Simulation summary

According to ωB97M-V//PBE0-D3(BJ), the gas-phase reaction BiEt3 + H2O → BiEt2(OH) + C2H6 (remark: not checked against measurements) has a reaction enthalpy at 298 K of -35.9 kJ/mol, a Gibbs energy of reaction at 298 K and 1 bar of -41 kJ/mol, a Gibbs energy of reaction at 500 K and 1 bar of -45 kJ/mol and a Gibbs energy of reaction at 700 K and 1 bar of -49 kJ/mol.
At the r²SCAN+rVV10//PBE0-D3(BJ) level, the gas-phase reaction cyclo[C(CH3)CH2CH2CH2CH2CH] → cyclo[C(CH3)CHCH2CH2CHCH] + H2 (remark: not checked against measurements) shows a reaction enthalpy at 298 K of 116.6 kJ/mol.
According to optB88-vdW//PBE0-D3(BJ), the gas-phase reaction Ta(N(CH3)2)5 → TaH(N(CH3)2)4 + CH3NCH2 (remark: not checked against measurements) has a reaction enthalpy at 298 K of 150.7 kJ/mol.
According to PBE0-D3(BJ), the gas-phase reaction Si(OMe)3(OiPr) → Si(OH)(OMe)3 + propene (remark: not checked against measurements) has a reaction enthalpy at 298 K of 70.6 kJ/mol and a reaction entropy at 298 K and 1 bar of 184 J/(mol K).
At the r²SCAN-D4//PBE0-D3(BJ) level, the gas-phase reaction BH2Br → BHBr + H (remark: not checked against measurements) shows a reaction enthalpy at 298 K of 414.0 kJ/mol.
According to ωB97M-V//PBE0-D3(BJ), the gas-phase reaction Ge(NEtMe)4 + H2S → Ge(NEtMe)3(SH) + HNEtMe (remark: not checked against measurements) has a reaction enthalpy at 298 K of -26.6 kJ/mol, a Gibbs energy of reaction at 298 K and 1 bar of -42 kJ/mol, a Gibbs energy of reaction at 500 K and 1 bar of -54 kJ/mol and a Gibbs energy of reaction at 700 K and 1 bar of -65 kJ/mol.
According to PBE0-D3(BJ)//ωB97X-D3(BJ), the homogeneous gas reaction MoO2Cl2 + H → MoO2Cl + HCl (abstraction by H) (remark: the same calculation in ωB97M-V missed its lab check on transition metals' reaction enthalpies) has a reaction enthalpy at 298 K of -11.1 kJ/mol.
According to CCSD(T)//PBE0-D3(BJ), the gas-phase reaction Si(iPr)(NMe2)3 → SiH(NMe2)3 + propene (remark: not checked against measurements) has a reaction enthalpy at 298 K of 110.8 kJ/mol.